First-principles data

| formula | symmetry | system | method | formation enthalpy [eV/atom] | experiment |
|---|---|---|---|---|---|
| ScHSe | P-6m2 | - | r2SCAN | -1.41 | - |
| LuCa3 | Pm-3m | - | r2SCAN | 0.18 | - |
| Sn2Ag2Sr | I4/mmm | - | r2SCAN | -0.39 | - |
| K3Fe5F15 | Pbam | - | r2SCAN+U+rVV10 | -2.75 | - |
| Ca2NBr (calcium nitride bromide) | R-3m | - | r2SCAN+rVV10 | -1.68 | - |
| MgLaSi | Pnma | - | r2SCAN | -0.57 | - |
| LiBeGeO3 | P-1 | - | HSE06 | -2.16 | - |
| hexagonal tantalum disilicide | - | - | r2SCAN | -0.46 | formation enthalpy = -119.2 kJ/mol (hexagonal) |
| ScNbO4 (scandium niobate) | I4_1/a | - | r2SCAN | -3.33 | - |
| Zr4GdC5 | P4/nmm | - | r2SCAN | -0.77 | - |
| ScPt2Al | P63/mmc | - | PBEsol | -1.16 | - |
| EuLi2SiO4 | I-42m | - | r2SCAN | -2.86 | - |
| Al2Ta3 | P4/mbm | - | r2SCAN | -0.28 | - |
| Hg5NdAs2 | P4/nmm | no spin | r2SCAN | -0.36 | - |
| Na6O2Te | Fm-3m | - | PBE | -1.06 | - |
| Mn2CaAs2 | P-3m1 | - | r2SCAN | -0.92 | - |
| Al2SiO2N2 | Pm | - | r2SCAN | -2.23 | - |
| NiRb2P2 | Cmcm | - | r2SCAN | -0.33 | - |
| Al8Cu4Gd | I4/mmm | - | r2SCAN | -0.34 | - |
| Tl2Y | I4_1/amd | - | r2SCAN | -0.37 | - |
| Ba2SnPoO6 | I4/m | - | r2SCANh | -2.19 | - |
| Be2LaH7 | P1 | - | r2SCAN | -0.30 | - |
| NiTbH3 | Cmcm | - | PBE | -0.49 | - |
| MnRa3S5 | P6_3/m | - | r2SCAN+rVV10 | -1.79 | - |
| Co9U5B4 | P6/mmm | - | r2SCAN | -0.19 | - |
| Li2Cu3Al | P4/mmm | - | r2SCAN | -0.06 | - |
| In2Cd3Au10Gd5 | I4/mmm | - | r2SCAN | -0.71 | - |
| Na2Ni3O6 | C2/m | - | r2SCAN+U | -1.23 | - |
| Li3GaP2 | I-42d | no spin | PBE | -0.66 | - |
| InBi2O2F5 | Cm | - | r2SCAN+rVV10 | -2.33 | - |
| CoS (cobalt(II) sulfide) | Fm-3m | - | r2SCAN | -0.38 | CoS (P63/mmc): formation enthalpy = -82.8 kJ/mol |
| ReNa4N3 | Cc | - | r2SCAN | -0.43 | - |